formula & symmetry & case & theory & remark & result \\
\hline
SiIN(CH$_3$)$_2$* → SiN(CH$_3$)$_2$* + I* on the Si-terminated (10-11) surface of hexagonal MoSi$_2$ & - & - & RPBE//rev-vdW-DF2 & not checked against measurements; the surface itself rearranges & reaction energy (each species adsorbed separately) -0.62 eV \\
gas-phase dissociative ionization e⁻ + GaMePh → GaMe⁺ + Ph + 2 e⁻ & - & - & B2GP-PLYP-D3(BJ)//ωB97X-D3(BJ) & not checked against measurements & thermochemical threshold energy at 0 K 9.73 eV \\
gas-phase dissociation Ti(NH2)2(NMe2) → Ti(NH2)2 + NMe2 & - & - & B2GP-PLYP-D3(BJ)//ωB97X-D3(BJ) & not checked against measurements & bond dissociation energy at 0 K 3.67 eV \\
zinc-blende GeSi & F-43m & point defect $\mathrm{Cu_{i}}$, ordered model, q = +1, n$_{def}$ = 1×10²⁰ cm⁻³, without phonon-carrier scattering & PBEsol (partly with r²SCAN force constants) + T-matrix and Boltzmann transport & the same calculation in r2SCAN missed its lab check on dopants that give free carriers; the real, disordered material conducts heat much less well & mean phonon-defect scattering rate from the force-constant change alone (0.5 THz) 0.0074 ns⁻¹; mean phonon-defect scattering rate from the force-constant change alone (1 THz) 0.15 ns⁻¹; mean phonon-defect scattering rate from the force-constant change alone (1.5 THz) 1.4 ns⁻¹; mean phonon-defect scattering rate from the force-constant change alone (2 THz) 52 ns⁻¹; mean phonon-defect scattering rate from the force-constant change alone (3 THz) 27 ns⁻¹; mean phonon-defect scattering rate from the force-constant change alone (4 THz) 19 ns⁻¹ \\
amorphous InGaZnO$_4$ quenched at 270 K/ps & - & O atom (bonded to 1 In, 1 Ga and 1 Zn; 4.00 Å from the defect) at interstitial H (charge +1; as a hydroxyl; nearest metals Ga at 2.3 Å, Zn at 2.5 Å, Zn at 2.7 Å, In at 2.8 Å and In at 3.5 Å) & LAK on r²SCAN geometries & such values missed their lab check; a learned potential made the glass; includes a lasting rearrangement of the glass & quadrupole coupling C_Q of ¹⁷O 5.48 MHz \\
gaseous InCl2(NEtMe) & - & name: dichloro(ethylmethylamido)indium & PBE0-D3(BJ)//ωB97X-D3(BJ) & not checked against measurements; the ion is at best metastable & adiabatic ionization energy 7.79 eV \\
Ge-doped wurtzite AlN with Ge on 18.8% of cation sites and charge-compensating vacancies on 6.25% of cation sites & - & no applied stress, one SQS realization with cell contents Al$_{36}$Ge$_9$N$_{48}$ & r²SCAN & the same calculation in r2SCAN+rVV10 missed its lab check & electromechanical coupling kt² 6.1 % \\
gaseous C5F9 (SMILES F[C]1C(F)(F)C(F)(F)C(F)(F)C1(F)F) & - & - & ωB97M-V//ωB97X-D3(BJ) & not checked against measurements & adiabatic electron affinity 3.15 eV \\